Simulation summary

With PBEsol+SOC, we obtain for Cu2Th (P6/mmm, No. 191) a resistivity rise at 300 K of 0.34 % per K, a resistivity at 77 K of 6.5 μΩ cm, a resistivity of 8nm wire along best of three axes at 300 K of 41 μΩ cm, a current weighted mean free path at 300 K of 4.6 nm, a Drude lifetime at 300 K of 8.0 fs and an electronic thermal conductivity by Wiedemann Franz at 300 K of 24 W/(m K).
Calculations on cubic Pt3Zr with PBEsol+SOC yield a resistivity rise at 300 K of 0.36 % per K, a resistivity at 77 K of 2.0 μΩ cm, a resistivity of 8nm wire along best of three axes at 300 K of 45 μΩ cm, a current weighted mean free path at 300 K of 92 nm, a Drude lifetime at 300 K of 89 fs and an electronic thermal conductivity by Wiedemann Franz at 300 K of 62 W/(m K).
With r2SCAN meta-GGA, we obtain for RuNb7 (I4/mmm, No. 139) a resistivity rise at 300 K of 0.37 % per K, a resistivity at 77 K of 1.7 μΩ cm, a resistivity of 8nm wire along best of three axes at 300 K of 17 μΩ cm, a current weighted mean free path at 300 K of 6.5 nm, a Drude lifetime at 300 K of 9.2 fs and an electronic thermal conductivity by Wiedemann Franz at 300 K of 59 W/(m K).
With PBEsol+SOC, we obtain for Hf (P6/mmm, No. 191) a resistivity rise at 300 K of 0.35 % per K, a resistivity at 77 K of 7.4 μΩ cm, a resistivity of 8nm wire along best of three axes at 300 K of 50 μΩ cm, a current weighted mean free path at 300 K of 4.5 nm, a Drude lifetime at 300 K of 9.5 fs and an electronic thermal conductivity by Wiedemann Franz at 300 K of 20 W/(m K).
With r2SCAN meta-GGA, we obtain for delafossite PdCoO2 (R-3m, No. 166) a resistivity rise at 300 K of 0.38 % per K, a resistivity at 77 K of 0.74 μΩ cm, a resistivity of 8nm wire along best of three axes at 300 K of 8.5 μΩ cm, a current weighted mean free path at 300 K of 46 nm, a Drude lifetime at 300 K of 66 fs and an electronic thermal conductivity by Wiedemann Franz at 300 K of 140 W/(m K).
Calculations on Al5Mo (P6_322, No. 182) with r2SCAN meta-GGA yield a resistivity rise at 300 K of 0.41 % per K, a resistivity at 77 K of 0.93 μΩ cm, a resistivity of 8nm wire along best of three axes at 300 K of 37 μΩ cm, a current weighted mean free path at 300 K of 22 nm, a Drude lifetime at 300 K of 29 fs and an electronic thermal conductivity by Wiedemann Franz at 300 K of 62 W/(m K).
With r2SCAN meta-GGA, we obtain for AgMg2Sc2 (I4/mmm, No. 139) a resistivity rise at 300 K of 0.35 % per K, a resistivity at 77 K of 6.2 μΩ cm, a resistivity of 8nm wire along best of three axes at 300 K of 36 μΩ cm, a current weighted mean free path at 300 K of 5.2 nm, a Drude lifetime at 300 K of 9.5 fs and an electronic thermal conductivity by Wiedemann Franz at 300 K of 24 W/(m K).
With r2SCAN meta-GGA, we obtain for Al5Au2Sr (Immm, No. 71) a resistivity rise at 300 K of 0.37 % per K, a resistivity at 77 K of 2.4 μΩ cm, a resistivity of 8nm wire along best of three axes at 300 K of 29 μΩ cm, a current weighted mean free path at 300 K of 13 nm, a Drude lifetime at 300 K of 13 fs and an electronic thermal conductivity by Wiedemann Franz at 300 K of 46 W/(m K).
Calculations on DyAl (Pbcm) with r2SCAN meta-GGA yield a resistivity rise at 300 K of 0.36 % per K, a resistivity at 77 K of 13 μΩ cm, a resistivity of 8nm wire along best of three axes at 300 K of 60 μΩ cm, a current weighted mean free path at 300 K of 4.4 nm, a Drude lifetime at 300 K of 13 fs and an electronic thermal conductivity by Wiedemann Franz at 300 K of 10 W/(m K).
With r2SCAN meta-GGA, we obtain for Al3CuNd (I4mm, No. 107) a resistivity rise at 300 K of 0.38 % per K, a resistivity at 77 K of 1.7 μΩ cm, a resistivity of 8nm wire along best of three axes at 300 K of 38 μΩ cm, a current weighted mean free path at 300 K of 18 nm, a Drude lifetime at 300 K of 20 fs and an electronic thermal conductivity by Wiedemann Franz at 300 K of 62 W/(m K).
With r2SCAN meta-GGA, we obtain for La2Rh3Si5 (Ibam) a resistivity rise at 300 K of 0.37 % per K, a resistivity at 77 K of 18 μΩ cm, a resistivity of 8nm wire along best of three axes at 300 K of 100 μΩ cm, a current weighted mean free path at 300 K of 2.4 nm, a Drude lifetime at 300 K of 6.4 fs and an electronic thermal conductivity by Wiedemann Franz at 300 K of 6.4 W/(m K).
With PBEsol+SOC, we obtain for NiZnSb (F-43m) a resistivity rise at 300 K of 0.36 % per K, a resistivity at 77 K of 1.3 μΩ cm, a resistivity of 8nm wire along best of three axes at 300 K of 18 μΩ cm, a current weighted mean free path at 300 K of 13 nm, a Drude lifetime at 300 K of 14 fs and an electronic thermal conductivity by Wiedemann Franz at 300 K of 91 W/(m K).
Calculations on Zr3HfN (Pm-3m, No. 221) with PBEsol+SOC yield a resistivity rise at 300 K of 0.36 % per K, a resistivity at 77 K of 4.4 μΩ cm, a resistivity of 8nm wire along best of three axes at 300 K of 37 μΩ cm, a current weighted mean free path at 300 K of 4.1 nm, a Drude lifetime at 300 K of 9.2 fs and an electronic thermal conductivity by Wiedemann Franz at 300 K of 27 W/(m K).
With r2SCAN meta-GGA, we obtain for Al3PtSc3Ge2 (P-62m, No. 189) a resistivity rise at 300 K of 0.37 % per K, a resistivity at 77 K of 8.0 μΩ cm, a resistivity of 8nm wire along best of three axes at 300 K of 70 μΩ cm, a current weighted mean free path at 300 K of 4.3 nm, a Drude lifetime at 300 K of 8.3 fs and an electronic thermal conductivity by Wiedemann Franz at 300 K of 12 W/(m K).
Calculations on HfZr4C5 (I4/mmm) with PBEsol+SOC yield a resistivity rise at 300 K of 0.52 % per K, a resistivity at 77 K of 0.95 μΩ cm, a resistivity of 8nm wire along best of three axes at 300 K of 49 μΩ cm, a current weighted mean free path at 300 K of 23 nm, a Drude lifetime at 300 K of 31 fs and an electronic thermal conductivity by Wiedemann Franz at 300 K of 42 W/(m K).
With r2SCAN meta-GGA, we obtain for Y2NiCu (Amm2) a resistivity rise at 300 K of 0.35 % per K, a resistivity at 77 K of 4.4 μΩ cm, a resistivity of 8nm wire along best of three axes at 300 K of 29 μΩ cm, a current weighted mean free path at 300 K of 6.6 nm, a Drude lifetime at 300 K of 13 fs and an electronic thermal conductivity by Wiedemann Franz at 300 K of 30 W/(m K).
Calculations on NbTe3 (Cmcm, No. 63) with r2SCAN meta-GGA yield a resistivity rise at 300 K of 0.35 % per K, a resistivity at 77 K of 11 μΩ cm, a resistivity of 8nm wire along best of three axes at 300 K of 36 μΩ cm, a current weighted mean free path at 300 K of 4.5 nm, a Drude lifetime at 300 K of 8.8 fs and an electronic thermal conductivity by Wiedemann Franz at 300 K of 12 W/(m K).
Calculations on YPd2Sn (Fm-3m) with r2SCAN meta-GGA yield a resistivity rise at 300 K of 0.34 % per K, a resistivity at 77 K of 25 μΩ cm, a resistivity of 8nm wire along best of three axes at 300 K of 130 μΩ cm, a current weighted mean free path at 300 K of 2.3 nm, a Drude lifetime at 300 K of 2.3 fs and an electronic thermal conductivity by Wiedemann Franz at 300 K of 7.3 W/(m K).
With r2SCAN meta-GGA, we obtain for TiZr3N4 (R-3m, No. 166) a resistivity rise at 300 K of 0.42 % per K, a resistivity at 77 K of 2.0 μΩ cm, a resistivity of 8nm wire along best of three axes at 300 K of 31 μΩ cm, a current weighted mean free path at 300 K of 4.0 nm, a Drude lifetime at 300 K of 4.7 fs and an electronic thermal conductivity by Wiedemann Franz at 300 K of 34 W/(m K).
With PBEsol+SOC, we obtain for MoW6Nb (P4/mmm, No. 123) a resistivity rise at 300 K of 0.37 % per K, a resistivity at 77 K of 0.80 μΩ cm, a resistivity of 8nm wire along best of three axes at 300 K of 21 μΩ cm, a current weighted mean free path at 300 K of 19 nm, a Drude lifetime at 300 K of 19 fs and an electronic thermal conductivity by Wiedemann Franz at 300 K of 110 W/(m K).
With PBEsol+SOC, we obtain for Al3Ta5C (P6_3/mcm, No. 193) a resistivity rise at 300 K of 0.37 % per K, a resistivity at 77 K of 11 μΩ cm, a resistivity of 8nm wire along best of three axes at 300 K of 44 μΩ cm, a current weighted mean free path at 300 K of 5.1 nm, a Drude lifetime at 300 K of 13 fs and an electronic thermal conductivity by Wiedemann Franz at 300 K of 11 W/(m K).
Calculations on D1a Ni4Mo with r2SCAN meta-GGA yield a resistivity rise at 300 K of 0.38 % per K, a resistivity at 77 K of 3.8 μΩ cm, a resistivity of 8nm wire along best of three axes at 300 K of 37 μΩ cm, a current weighted mean free path at 300 K of 3.8 nm, a Drude lifetime at 300 K of 14 fs and an electronic thermal conductivity by Wiedemann Franz at 300 K of 22 W/(m K).
With r2SCAN meta-GGA, we obtain for YNiC2 (Amm2) a resistivity rise at 300 K of 0.40 % per K, a resistivity at 77 K of 8.2 μΩ cm, a resistivity of 8nm wire along best of three axes at 300 K of 45 μΩ cm, a current weighted mean free path at 300 K of 4.6 nm, a Drude lifetime at 300 K of 7.6 fs and an electronic thermal conductivity by Wiedemann Franz at 300 K of 12 W/(m K).
Calculations on Sc2SiS (Cmcm, No. 63) with r2SCAN meta-GGA yield a resistivity rise at 300 K of 0.39 % per K, a resistivity at 77 K of 4.1 μΩ cm, a resistivity of 8nm wire along best of three axes at 300 K of 42 μΩ cm, a current weighted mean free path at 300 K of 6.0 nm, a Drude lifetime at 300 K of 14 fs and an electronic thermal conductivity by Wiedemann Franz at 300 K of 19 W/(m K).
With r2SCAN meta-GGA, we obtain for Ir3VCa2 (P6_3/mmc, No. 194) a resistivity rise at 300 K of 0.36 % per K, a resistivity at 77 K of 5.8 μΩ cm, a resistivity of 8nm wire along best of three axes at 300 K of 34 μΩ cm, a current weighted mean free path at 300 K of 5.9 nm, a Drude lifetime at 300 K of 9.7 fs and an electronic thermal conductivity by Wiedemann Franz at 300 K of 21 W/(m K).
With r2SCAN meta-GGA, we obtain for Hf2C (Fd-3m, No. 227) a resistivity rise at 300 K of 0.40 % per K, a resistivity at 77 K of 4.4 μΩ cm, a resistivity of 8nm wire along best of three axes at 300 K of 55 μΩ cm, a current weighted mean free path at 300 K of 11 nm, a Drude lifetime at 300 K of 20 fs and an electronic thermal conductivity by Wiedemann Franz at 300 K of 24 W/(m K).
Calculations on Ir2Mg4GeSi (P-6m2, No. 187) with r2SCAN meta-GGA yield a resistivity rise at 300 K of 0.38 % per K, a resistivity at 77 K of 1.5 μΩ cm, a resistivity of 8nm wire along best of three axes at 300 K of 16 μΩ cm, a current weighted mean free path at 300 K of 18 nm, a Drude lifetime at 300 K of 18 fs and an electronic thermal conductivity by Wiedemann Franz at 300 K of 70 W/(m K).
Calculations on TaTiC2 (P4/mmm, No. 123) with r2SCAN meta-GGA yield a resistivity rise at 300 K of 0.46 % per K, a resistivity at 77 K of 1.4 μΩ cm, a resistivity of 8nm wire along best of three axes at 300 K of 19 μΩ cm, a current weighted mean free path at 300 K of 6.6 nm, a Drude lifetime at 300 K of 8.0 fs and an electronic thermal conductivity by Wiedemann Franz at 300 K of 49 W/(m K).
Calculations on rock-salt LaTe with PBEsol+SOC yield a resistivity rise at 300 K of 0.34 % per K, a resistivity at 77 K of 5.1 μΩ cm, a resistivity of 8nm wire along best of three axes at 300 K of 36 μΩ cm, a current weighted mean free path at 300 K of 6.1 nm, a Drude lifetime at 300 K of 8.4 fs and an electronic thermal conductivity by Wiedemann Franz at 300 K of 31 W/(m K).
With r2SCAN meta-GGA, we obtain for Al4GaTi5 (P4/mmm, No. 123) a resistivity rise at 300 K of 0.38 % per K, a resistivity at 77 K of 2.1 μΩ cm, a resistivity of 8nm wire along best of three axes at 300 K of 21 μΩ cm, a current weighted mean free path at 300 K of 5.9 nm, a Drude lifetime at 300 K of 12 fs and an electronic thermal conductivity by Wiedemann Franz at 300 K of 42 W/(m K).
With PBEsol+SOC, we obtain for Pt2PdSc (P4/mmm, No. 123) a resistivity rise at 300 K of 0.35 % per K, a resistivity at 77 K of 3.4 μΩ cm, a resistivity of 8nm wire along best of three axes at 300 K of 28 μΩ cm, a current weighted mean free path at 300 K of 7.2 nm, a Drude lifetime at 300 K of 14 fs and an electronic thermal conductivity by Wiedemann Franz at 300 K of 37 W/(m K).
With r2SCAN meta-GGA, we obtain for Ru3Ta (Pm-3m, No. 221) a resistivity rise at 300 K of 0.36 % per K, a resistivity at 77 K of 2.0 μΩ cm, a resistivity of 8nm wire along best of three axes at 300 K of 19 μΩ cm, a current weighted mean free path at 300 K of 5.0 nm, a Drude lifetime at 300 K of 6.0 fs and an electronic thermal conductivity by Wiedemann Franz at 300 K of 57 W/(m K).